Q: What does HSE06 on r2SCAN geometries give for an O atom (bonded to 1 Ga and 3 Zn; 3.92 Å from the defect) at interstitial H (charge -1; as H on metal; nearest metals Zn at 1.7 Å, Zn at 1.8 Å, Ga at 3.0 Å, Ga at 3.0 Å and Zn at 3.2 Å) in non-crystalline InGaZnO₄ (remark: such values missed their lab check; a learned potential made the glass; usually not the lowest form at this charge)?
A: The NQCC C_Q for ¹⁷O is 3.19 MHz.